Calculated properties

Q: What does r2SCAN+rVV10 give for Sb36As14Se50 glass (remark: a learned potential made the glass; this method failed its lab check; its conductivities tend to be low)?
A: The thermal conductivity (Allen-Feldman, 600 K) is 0.166 W/m·K.

Task: estimate the r2SCAN+rVV10 result for 49.2Bi2O3–30.5WO3–10.2Nb2O5–10.2Ta2O5 glass (mol%) (remark: a learned potential made the glass).
Answer: average Born effective charge of Bi 4.31 e, average Born effective charge of Nb 5.68 e, average Born effective charge of O -2.44 e, average Born effective charge of Ta 6.02 e and average Born effective charge of W 5.45 e

Q: What does r2SCAN+rVV10 give for 71.4SiO2–9.9La2O3–12.1TiO2–6.6ZrO2 glass (mol%) (remark: a learned potential made the glass)?
A: The harmonic specific heat at 100 K is 0.224 J g⁻¹ K⁻¹, the harmonic specific heat at 150 K is 0.336 J g⁻¹ K⁻¹, the harmonic specific heat at 200 K is 0.427 J g⁻¹ K⁻¹, the harmonic specific heat at 250 K is 0.501 J g⁻¹ K⁻¹, the harmonic specific heat at 300 K is 0.561 J g⁻¹ K⁻¹ and the harmonic specific heat at 400 K is 0.649 J g⁻¹ K⁻¹.

Task: estimate the r2SCAN meta-GGA result for amorphous Co77P18B5 (remark: a learned potential made the glass; this method failed its lab check).
Answer: vibrational thermal conductivity at 300 K 0.85 W/m·K

Q: What does r2SCAN+rVV10 give for C90B5N5 glass (ρ = 3.092 g/cm³) (remark: a learned potential made the glass)?
A: The harmonic specific heat at 500 K is 1.22 J g⁻¹ K⁻¹ and the harmonic specific heat at 600 K is 1.41 J g⁻¹ K⁻¹.

Q: What does r2SCAN+rVV10 give for 71.7ZrO2–19.6SrO–8.7Al2O3 glass (mol%) (remark: a learned potential made the glass)?
A: The volumetric mass density is 4.93 g/cm3.

Task: estimate the r2SCAN+rVV10 result for Ge13Se50Te37 glass (remark: a learned potential made the glass).
Answer: harmonic specific heat at 500 K 0.256 J g⁻¹ K⁻¹ and harmonic specific heat at 600 K 0.257 J g⁻¹ K⁻¹

Task: estimate the r2SCAN+rVV10 result for 94SiO2–6ZnO glass (mol%) (remark: a learned potential made the glass; the cells have voids).
Answer: volumetric mass density 2.33 g/cm3